SrRu2Ge2 (space group Fddd); GGA-PBEsol; DOS near EF (about ±0.2 eV): 0.263 states/eV per atom
C14 TaCo2 (space group P63/mmc), Mn substituting for Co (site 1 of 2), 1 in 24; r²SCAN; substitution energy: 0.0 eV
Mg6S5Se (space group C2/m), (010) surface, thickness t = 11.1 Å; HSE12s; CBM depth below vacuum: 3.0 eV
δ-AuSn (space group P63/mmc), As substituting for Au, 1 in 16; GGA-PBEsol; DOS near EF (about ±0.4 eV): 0.377 states/eV per atom